[Co(H2O)6]²⁺ + C2H3O3⁻ = [Co(C2H3O3)(H2O)4]⁺ + 2 H2O (aqueous), ligand, in any protonation state: glycolate | ωB97M-V/SMD//B3LYP-D4 with 12 explicit outer waters (remark: this method missed its lab check; the method's mean absolute error on like measurements is 1.8 log units) | log10 K_assoc at T = 25 °C: 6.0 | standard Gibbs free energy of reaction at 25 °C: -34.4 kJ mol⁻¹